Task: estimate the EV93 result for Hf2VS3Te3 (P3m1) (lattice fixed to that of Hf2NbS3Te3).
Answer: magnetic moment 0.1 μB per atom

Task: estimate the DFT-PBEsol result for FeIr4 (I4/m) (remark: not the ground state).
Answer: magnetic moment 0.5 μB per atom